Task: estimate the TASK result for carbon substituting for oxygen near the interface of amorphous HfO2 on amorphous InGa3Zn2O8 (0.1 Å from interface 1 on the amorphous HfO2 side) (remark: one site in one model; a metastable level in HSE06; includes a wider rearrangement of the stack; the same calculation in HSE06 missed its lab check).
Answer: +6/+4 trap level above the valence band edge of amorphous InGa3Zn2O8 2.47 eV and +1/0 trap level above the valence band edge of amorphous InGa3Zn2O8 2.60 eV

Q: What does HSE06 give for nitrogen substituting for oxygen near the interface of amorphous Al2O3 on amorphous InGa3Zn2O8 (0.2 Å from interface 1 on the amorphous InGa3Zn2O8 side) (remark: one site in one model; the glass itself may hold the carrier; this method missed its lab check)?
A: The 0/-1 trap level above the valence band edge of amorphous InGa3Zn2O8 is 2.44 eV.